Calculated properties

HISS gives neutral interstitial Al (Al$_{i}$) in Sc$_{2}$CoAl$_{8}$ (P4/mmm) (supercell size: 33 atoms) a density of states within about 0.4 eV of the Fermi level of 0.273 states/eV per atom.

HSE06 predicts that Li$_{2}$ZnSiS$_{4}$ (I$\bar{4}$) has a lattice constant a of 5.551 Å, a lattice constant c of 10.10 Å, a density of 2.514 g/cm³, a mean distance to the nearest neighbour of 2.236 Å and a shortest distance between two atoms of 2.132 Å.

PET-MAD-S 1.6 (machine-learned potential) predicts that the (010) surface of BaSrMgAs2 (Cmc21) (17.3 Å film) has a surface energy of 0.69 J/m2.

GGA-PBEsol gives a neutral Nb vacancy (Vac$_{Nb}$) (site 2 of 3) in TaNb$_{3}$V$_{2}$C$_{3}$ (P3m1) (supercell size: 36 atoms) a density of states within about 0.4 eV of the Fermi level of 0.581 states/eV per atom.

GGA-PBEsol predicts that the (010) surface of SrLaAuSTe2 (Cmcm) (7.2 Å film) has a computed smallest direct gap of 0.738 eV.

GGA-PBEsol gives MoCrP$_{4}$ (Cm) a computed band gap of 0.00 eV.

r²SCAN predicts that a neutral Al vacancy (V$_{Al}$) in Ca$_{3}$Mg$_{2}$Al (Cmmm) (supercell size: 36 atoms) has a mean outward shift of the defect site's first shell of neighbours of 0.008 Å and a largest shift of a host atom of 0.155 Å.

GGA-PBEsol gives the (100) surface plane of BaNb$_{2}$O$_{6}$ (Pbam) (12.1-Å-thick slab) an electron affinity of 3.65 eV.

MACE-MPA-0 (machine-learned potential) predicts that V_Rh (q = 0) in tetragonal Rh4NiZnIn2 (P4/mmm, no. 123) (32-site supercell, all Δμ = 0 relative to the elemental phases) has a formation energy of 0.72 eV.

MS0 predicts that neutral Zn on the Sn site (Zn$_{Sn}$) in BaSrZn$_{2}$Sn$_{2}$ (P$\bar{3}$m1) (relative to the pure elements, supercell of 24 atoms) (remark: doubtful: it includes the strain energy of another functional's geometry) has a formation energy of 1.35 eV.

LDA gives the (11$\bar{2}$0) surface plane of LiVSe$_{2}$ (R3m) (10.1-Å-thick slab) an ionization energy of 4.94 eV.

LDA gives I incorporated on the Te sublattice (I$_{Te}$) (site 1 of 3) in Y$_{3}$GeTe$_{2}$ (C2/m) (1 out of 12) a density of states within about 0.4 eV of the Fermi level of 0.359 states/eV per atom.

GGA-PBEsol gives In$_{9}$GaPb$_{2}$ (Pmmm) a volume of 25.9 Å³/atom.

SCAN+rVV10 gives Ga8TaTe7 (P-3m1) (far pair) (remark: doubtful: it includes the strain energy of another functional's geometry) an interaction energy of the pair (negative for attraction) of -3.318 eV.

HSE06 predicts that a (001) film of Fe4Zn3 (about 10 Å thick ({100} on the underlying cubic axes), with Hg for the outermost Zn) has a computed band gap of 0.00 eV.

r²SCAN predicts that a neutral O vacancy (V$_{O}$) in Cu$_{6}$NbO$_{8}$ (Fm$\bar{3}$m) (supercell size: 30 atoms) has a density of states within about 0.4 eV of the Fermi level of 0.402 states/eV per atom.

r²SCAN predicts that a neutral Al vacancy (V$_{Al}$) (5-fold site) in Sr$_{2}$ZnGa$_{4}$Al$_{3}$ (P$\bar{4}$m2) (supercell size: 30 atoms) has a mean outward shift of the defect site's first shell of neighbours of -0.166 Å and a largest shift of a host atom of 0.231 Å.

HSE06 predicts that Ga on a lattice site (Ga$_{Si}$) (site 6 of 9) in Si (P2$_{1}$/m) (1 out of 36) has a computed widest gap near the Fermi level of 1.137 eV and a computed gap between filled and empty levels of 0.000 eV. Experiment gives undoped Si (Fd-3m) a band gap of 1.11 eV (300 K).

GGA-PBEsol gives a (11$\bar{2}$0)-oriented slab of CoCuSn$_{4}$ (t$_{film}$ ≈ 9 Å, surface ∥ parent {110}_cubic, outermost Sn → Ag) a mean distance to the nearest neighbour of 2.581 Å, a height between the outermost atoms of 6.393 Å and a distance from a replaced site to the nearest atom of the rest of the film of 2.587 Å.

HSE06 predicts that the (100) surface plane of NbRuNiAl (I$\bar{4}$m2) (6.0-Å-thick slab) has a work function of 4.21 eV.

HSE06 predicts that a neutral Ga vacancy (site 4 of 4) in Ga2AlP3 (Cm) (36-atom cell) (remark: doubtful: the moment doesn't fit the electron count, so bands are partly filled on this k-mesh) has a computed widest gap near the Fermi level of 1.313 eV, a computed gap between filled and empty levels of 0.000 eV, a net spin moment of the cell of 1.5 μB and a largest spin moment on one atom of 0.394 μB.

HSE06 gives an ultrathin sheet of WTe$_{2}$ (P$\bar{6}$m2) (number of layers: 2) a computed band gap of 1.45 eV. Experimentally, WTe2 (1T', 6-layer polytype) has a band gap of 0.06 eV (quantum spin Hall monolayer on bilayer graphene/6H-SiC, ARPES).

vdW-DF3-opt1 predicts that the (110) surface of Ti2RuRh (Fm-3m) (8.6 Å film) has a work function of 4.61 eV.

MACE-MPA-0 (machine-learned potential) gives the (010) surface plane of Y$_{6}$AsSb$_{5}$ (C2/m) (19.3-Å-thick slab) a surface energy of 0.99 J/m2.